| compound | space group | system | observed | method | remark | conduction-band effective mass [m0] |
|---|---|---|---|---|---|---|
| CrGe2 | P6_222, no. 180 | - | - | optB88-vdW+SOC | doubtful: the gap is so narrow that the bands may be inverted | 2.32 |
| Ba3Lu2Se6 | I4/mmm, no. 139 | - | - | MS0 | - | 0.87 |
| SrTiV2O8 | P-3m1, no. 164 | +3.6% biaxial strain parallel to (11-20) | - | GGA-PBEsol | - | 1.03 |
| tantalum pentoxide | C2/m, no. 12 | -2.25% biaxial (010) strain at constant perpendicular cell length | - | r²SCAN | doubtful: it relaxed to a cell whose proportions differ from the given one's by over 8% | 0.72 |
| BaTiTe3 | P3m1, no. 156 | - | - | LAK | - | 0.91 |
| Ag2HfSO6 | Fm-3m | at 5 GPa | - | GGA-PBEsol | - | 0.32 |
| Ni2FeTaO6 | R3, no. 146 | - | - | AM05 | doubtful | 3.27 |
| SnPbSSe | Pm | - | - | vdW-DF-cx | - | 0.20 |
| MgSiSbAs | I212121 | - | - | r²SCAN | - | 0.19 |
| Ba2AgSbO6 | I4/m | +2.4% uniaxial strain along [001] | - | HLE17 | doubtful | 2.44 |
| Mg6GeO8 | Fm-3m | +0.8% biaxial strain in the (001) plane | - | BLYP | - | 0.38 |
| Cd4OS3 | Pmn21 | +3% uniaxial strain along [100] | - | GGA-PBEsol | - | 0.09 |
| Pb2LiCuS2F2 | P-4m2 | -1.2% biaxial strain in the (001) plane | - | HSE | - | 0.38 |
| chalcopyrite CuAlS2 | I-42d | - | electron mass 0.12 m_e (single crystal, exciton reflectivity analysis) | PBEsol+D3(BJ) | - | 0.42 |
| MgCd3Zn2O6 | Cm, no. 8 | - | - | r²SCAN | - | 0.16 |
| Cu2CdSiSe2Te2 | C2 | -3% uniaxial strain along [001] | - | r²SCAN | - | 0.10 |